Calculated properties

Task: estimate the r²SCAN+rVV10 result for NaCl-type GaN with 16.7% Zn and 16.7% Ti substitution on the cation sublattice (fully relaxed Ga32Zn8Ti8N48 supercell, one special quasi-random structure).
Answer: average QTAIM atomic charge of Ga 1.75 e, average QTAIM atomic charge of Ti 2.09 e, average QTAIM atomic charge of Zn 1.21 e and average QTAIM atomic charge of N -1.71 e

Task: estimate the PBEsol ΔSCF on r²SCAN+rVV10 geometries result for a Cl atom (bonded to Si; Cl-Si 2.08 Å) of intact adsorbed SiMeCl3 on OH-terminated amorphous Al2O3 (7.2 OH nm⁻²) (adsorption density 0.90 nm⁻²) (remark: not checked against measurements; one small patch, and a learned potential made the glass; the surface is metastable, as it has a lower form; at best metastable, as a reacted form is lower; a bond of the surface opens).
Answer: core-level Cl 2p3/2 binding-energy shift (relative to Cl bonded to Si in gaseous SiMeCl3) -1.80 eV

Q: What does transition-state theory on r²SCAN+rVV10 give for the reaction [C7H17NO2Si]H* + HfCl4 → [C7H17NO2Si]HfCl3* + HCl at a full inhibitor layer of (3-aminopropyl)triethoxysilane (bound by APTES + H* → SiC7H18NO2* + C2H6O; 1.4 per nm²) on amorphous SiO2 with 4.1 OH per nm² (1.45 nm² cell, gas at 10 Pa) (remark: not checked against measurements; from a constrained structure, not a true saddle; one patch of a glass that a learned potential made; the products lie above the transition state; the slab has a lower form; with estimated vibrations)?
A: The log10(r_net / s⁻¹) per site at 150 °C, competing reactions neglected is -5.3, the log10(r_net / s⁻¹) per site at 250 °C, competing reactions neglected is -4.0 and the log10(r_net / s⁻¹) per site at 350 °C, competing reactions neglected is -3.2.

Task: estimate the transition-state theory on RPBE with r²SCAN+rVV10's prefactor result for isolated Co(ads) at step B (triangular microfacet) of Cu(111) (remark: the same calculation in r2SCAN+rVV10 missed its lab check on barriers).
Answer: k_edge per path for hopping along the step foot (T = 25 °C) 1.4e+07 s⁻¹, k_edge per path for hopping along the step foot (T = 100 °C) 1.6e+08 s⁻¹, k_edge per path for hopping along the step foot (T = 250 °C) 2.6e+09 s⁻¹ and k_edge per path for hopping along the step foot (T = 400 °C) 1.2e+10 s⁻¹

Task: estimate the DFT-r2SCAN result for an O atom (bonded to 1 In, 1 Ga and 1 Zn; 2.38 Å from the defect) at interstitial H (charge -1; as a hydroxyl; nearest metals Zn at 2.3 Å, Zn at 2.5 Å, Ga at 2.6 Å, Zn at 2.6 Å and Ga at 2.7 Å) in amorphous InGaZnO4 (remark: such values missed their lab check; a learned potential made the glass; metals trap two of the electrons, and in HSE06 such forms are almost never as stable as charge +1).
Answer: ¹⁷O QCC (C_Q) 4.14 MHz and electric field gradient asymmetry parameter 0.49

Task: estimate the RPBE ΔSCF on r²SCAN+rVV10 geometries result for a C atom (in C3H9Si; bonded to 3 H and Si; one of 3 alike) of the adsorbed product of the step SiMe3(NMe2) → SiMe3* + NMe2* on bare Pd(111) (coverage 0.95 per nm²) (remark: its lab check passed, but had no case like this; the product may have lower forms).
Answer: C 1s BE (vs. EF, one-point calibration to experiment) 283.42 eV

Task: estimate the PBE0-D3(BJ)//ωB97X-D3(BJ) result for the homogeneous gas reaction in which Ga(CH3)3 and AlI3 swap ligands to yield Ga(CH3)2I and Al(CH3)I2 (remark: not checked against measurements).
Answer: 298 K reaction enthalpy -28.9 kJ/mol

Q: What does RPBE//rev-vdW-DF2 give for Mo(CH3C(CH2)(CH3)N)* → Mo* + CH3C(CH2)(CH3)N* on Mo(321) (remark: an earlier saddle may be higher)?
A: The activation energy (Ea) relative to the adsorbed reactant state is 0.30 eV.

Task: estimate the PBEsol ΔSCF on r²SCAN+rVV10 geometries result for a C atom (in C4H9S; bonded to 2 H, C and S) of reacted BuSH (split into C4H9S (on Ru) and H (on Ru)) on bare RuAl(110) (coverage 1.00 per nm²) (remark: its lab check passed, but had no case like this; other products may be lower).
Answer: C 1s BE (vs. EF, one-point calibration to experiment) 284.53 eV

Q: What does r²SCAN with HSE06 band edges + a polaron self-interaction correction give for Sr on Sn's site in Zn2SnO4 (P4122)?
A: The zero-phonon transition energy for electron capture by the q = -1 defect is 1.69 eV, the Franck–Condon shift for electron capture at charge -1 is 0.79 eV, the mean phonon energy of the q → q − 1 electron-capture transition with q = -1 is 51 meV, the Huang–Rhys factor S (lower bound, electron capture, q = -1) is 15.6, the classical barrier height Eb for radiationless electron capture at defect charge -1 is 0.25 eV and the full width at half maximum of the emission band at 300 K for electron capture at charge -1 is 0.54 eV.

Task: estimate the scalar-relativistic MP2 result for a neutral B atom interacting with a neutral Ne atom in vacuum (CM-frame energies, classical scattering off the repulsive wall of the lowest electronic state found) (remark: not checked against measurements; less sure, as one determinant describes the pair poorly).
Answer: cross section for momentum transfer at an energy of 1000 eV 0.246 Å² and cross section for momentum transfer at an energy of 3000 eV 0.0793 Å²

Q: What does RPBE ΔSCF on r²SCAN+rVV10 geometries give for a C atom (bonded to 2 H, C and Al, and to Ti of the surface) of intact adsorbed AlEt3 on bare TiN(100) (coverage 0.86 per nm²) (remark: not checked against measurements; the hole is probably overscreened in this small cell)?
A: The core-level C 1s binding-energy shift (relative to C bonded to 2 H, C and Al in gaseous AlEt3, after adding the adsorbate-free surface's work function) is -2.06 eV.

Task: estimate the DFT-HSE06 result for O on Se's site beside O on Se's site in the same plane in free-standing monolayer 2H-WSe2.
Answer: preferred charge state when the Fermi level lies at the middle of the band gap 0.00 e and one and only stable charge state 0.00 e

Task: estimate the PBE0-D3(BJ)//ωB97X-D3(BJ) result for the gas-phase dissociative electron attachment e⁻ + Ru(NMe2)2 → Ru(NMe2)⁻ + NMe2 (remark: not checked against measurements).
Answer: thermodynamic energy threshold E_thr at 0 K 2.20 eV

Task: estimate the rev-vdW-DF2 result for the band of the bend of OH bonded to Hf and Zr (the 2nd highest in wavenumber of 3 such; one mode per cell) at the reacting site after the step O-H* + HfCl4 → O-HfCl3* + HCl on hydroxylated monoclinic ZrO2(-111), with 4.5 bridging OH per nm² (1.3 nm² cell) (remark: not checked against measurements; the product may have lower forms; less sure, as it couples to atoms that were held).
Answer: IR intensity per cell from the dynamic dipole normal to the surface 0.0 km/mol

Q: What does optB88-vdW//rev-vdW-DF2 give for BH* on Ru(10-11) (remark: the same calculation in rev-vdW-DF2 missed its lab check)?
A: The formation energy w.r.t. BH3(g) + H2(g) is -2.25 eV.

Q: What does transition-state theory on r²SCAN+rVV10 give for an individual Al atom on an uncovered NiAl(110) substrate (remark: this method missed its lab check on barriers; the prefactor is assumed, and may be tenfold off)?
A: The hopping rate per path in the easiest direction at 25 °C is 1.3e+06 s⁻¹, the hopping rate per path in the easiest direction at 100 °C is 2.6e+07 s⁻¹, the hopping rate per path in the easiest direction at 250 °C is 8e+08 s⁻¹ and the hopping rate per path in the easiest direction at 400 °C is 5.3e+09 s⁻¹.

Q: What does r²SCAN+rVV10 give for RuCpEt(CO)2 adsorbed on 4H-SiC(0001), with one OH on each top Si atom (associative (non-dissociative) adsorption at 1.02 nm⁻²) (remark: an idealized termination)?
A: The total Bader charge summed over the adsorbate atoms, net of nuclear charge is 0.01 e and the ΔE_vac on adsorption is 0.06 eV.

Task: estimate the HSE06 + Boltzmann transport with a constant mean free path result for Ti2Ga3 (P4/m) (r2SCAN structure) (remark: not checked against measurements).
Answer: transverse ordinary magnetoresistance Δρ/ρ0 (three-axis mean, B × mean free path = 100 T·nm) 1.7 %, transverse ordinary magnetoresistance Δρ/ρ0 (three-axis mean, B × mean free path = 1000 T·nm) 53 %, orbital contribution to the longitudinal magnetoresistance at Bλ = 100 T nm, averaged over x, y and z 0.63 % and orbital contribution to the longitudinal magnetoresistance at Bλ = 1000 T nm, averaged over x, y and z 18 %

Q: What does r²SCAN-D4//rev-vdW-DF2 give for In(acac)3 in the solid state (hypothetical molecular crystal built by substitution into the Cr analogue's structure, P21/c, 4 f.u. per primitive cell) (remark: the same calculation in rev-vdW-DF2 missed its lab check on differences between like compounds; melting and decomposition are ignored; this method overstates metal-organics' vapor pressures, on average over tenfold; a very soft mode may overstate the entropy and pressure)?
A: The log10 VP (Pa, 25 °C) is -1.5, the log10 VP (Pa, 50 °C) is 0.3, the log10 VP (Pa, 100 °C) is 3.0, the log10 VP (Pa, 150 °C) is 5.1 and the T_sub(P_vap = 1 Torr) is 355 K.

Task: estimate the PBE0-D3(BJ)/SMD//B3LYP-D4 result for aqueous Ge-Sn oxidation by CH3CO3H (GeSn cluster model: GeH3-SnH3) (oxidation in a single elementary step, 1 molar etchant, 3 more waters included explicitly) (remark: this method missed its lab check; the change with temperature is unreliable; B3LYP-D4 and ωB97M-V disagree, so the saddle may be misplaced).
Answer: log10 of the Eyring rate constant per bond (s⁻¹) at 80 °C and 1 M etchant -5.8

Task: estimate the DFT-r2SCAN result for an O atom (bonded to 3 In; 3.43 Å from the defect) at an O vacancy holding two H (charge +2; as one H on metal and a hydroxyl; the missing O was bonded to 4 In; nearest metals In at 1.9 Å, In at 2.2 Å, In at 2.3 Å, In at 2.5 Å and In at 3.7 Å) in In2O3 with an amorphous structure (remark: such values missed their lab check; a learned potential made the glass).
Answer: ¹⁷O QCC (C_Q) 4.92 MHz and electric field gradient asymmetry parameter 0.72

Q: What does DFT-r2SCAN give for Mg_Ga point defect close to the interface of amorphous Al2O3 on amorphous InGaZnO4 (2.3 Å deep in a-InGaZnO4, measured from interface 1) (remark: one site in one model; the glass itself may hold the carrier; includes a wider rearrangement of the stack; the same calculation in HSE06 missed its lab check)?
A: The trap energy ET − EV for the +1/-1 transition, with respect to the a-InGaZnO4 valence band is 0.59 eV.

Q: What does HSE06 on r²SCAN geometries give for an O atom (bonded to 2 In, 1 Ga and 1 Zn at 1.89 to 2.27 Å) in amorphous In-Ga-Zn oxide (In:Ga:Zn = 5:1:3) (defect-free, quenched sample 3) (remark: such values missed their lab check; a learned potential made the glass)?
A: The ¹⁷O QCC (C_Q) is 2.10 MHz.

Q: What does CCSD(T)//PBE0-D3(BJ) give for the gas-phase reaction SbH2(SiH3) → SbH2 + SiH3?
A: The BDE at 298 K is 240.7 kJ/mol.

Q: What does r²SCAN+rVV10 give for a parallel H-MoTe2 homobilayer along the lateral displacement pathway from AbA BcB to AbA CaC (compressed along the stacking direction at 1 GPa, stacking written bottom first, anions in caps) (remark: not checked against measurements)?
A: The unit-cell parameter frozen at the single-layer value is 3.536 angstrom, the shift in the vacuum electrostatic potential step, Δ(V_above − V_below) is 135.1 mV, the switchable out-of-plane polarization P_2D (half the absolute change in dipole per area) is 0.598 pC/m, the sliding barrier ΔE is 27.20 meV per unit cell, the interlayer sliding barrier per unit area is 2.512 meV/Å² and the max. interlayer shear stress is 620 MPa.

Q: What does HSE06-D3(BJ)//r²SCAN+rVV10 give for H2O adsorbed on a full inhibitor layer of acetic acid (bound by AcOH + OH* → C2H3O2* + H2O; 3.4 per nm²) on amorphous WO3 with 4.1 OH/nm² (model of the native oxide on W) (lateral cell area: 1.46 nm²) (remark: r2SCAN+rVV10 missed its lab check on layers' densities and losses; one patch of a glass that a learned potential made)?
A: The molecular adsorption energy, E(surface + molecule) − E(surface) − E(molecule) is -0.92 eV.

Task: estimate the DFT-PBEsol result for the Pt vacancy in the terminating Pt layer of I4/mmm Pt2Si(101) (ideal bulk truncation, energetically most favorable termination) (remark: not checked against measurements; this ideal face wouldn't be stable in equilibrium).
Answer: effective formation energy (stoichiometric bulk reference, 300 °C) -0.10 eV

Q: What does a collision-limit estimate on r²SCAN-D4//PBE0-D3(BJ) with Lindemann falloff give for the gas-phase reaction CH3C(CH3)NH → CH3C(CH3)N + H (remark: not checked against measurements)?
A: The upper bound on the rate constant as log10(k/s⁻¹), 300 °C, 100 Pa N2 is -16.1.

Task: estimate the RPBE//r²SCAN+rVV10 result for the reaction InH* + F* + H2(g) → InH2* + HF(g) at a top In atom (originally bonded to 6 F) on InF3(01-12) (lateral cell area of 1.17 nm²) (remark: not checked against measurements; a state may be metastable).
Answer: ΔE_uptake of the ligand 0.52 eV

Task: estimate the HISS + transition-state theory with a kT/h prefactor result for an O-vacancy defect near the Al2O3–In0.5Ga0.5As(001) (cation-terminated) interface (2.0 Å into the amorphous Al2O3 from interface 1, the upper cation-terminated (001) face of In0.5Ga0.5As against Al2O3, total charge +1, reaction: H in the O vacancy → the vacancy + H on a nearby anion) (remark: one path at one site in one model; the products have a lower arrangement; not checked against measurements).
Answer: base-10 logarithm of the reverse rate constant (s⁻¹) including zero-point energy at 125 °C 10.8 and base-10 logarithm of the reverse rate constant (s⁻¹) including zero-point energy at 400 °C 11.9

Q: What does RPBE//r²SCAN+rVV10 give for a neutral Ge atom on Si's site in clean Si(111)-2×2 with adatoms (1.54 nm² cell) (remark: r2SCAN+rVV10 missed its lab check)?
A: The segregation energy from the sixth atomic layer to an adatom's place (negative if favourable) is -0.42 eV, the segregation energy from the sixth atomic layer to the top atomic layer (a site that bears an adatom) (negative if favourable) is -0.16 eV, the segregation energy from the sixth atomic layer to the top atomic layer (a threefold site) (negative if favourable) is -0.36 eV, the segregation energy, 6th atomic layer → 2nd atomic layer (negative = favourable) is -0.06 eV and the segregation energy from the sixth atomic layer to the third atomic layer, negative if favourable is -0.04 eV.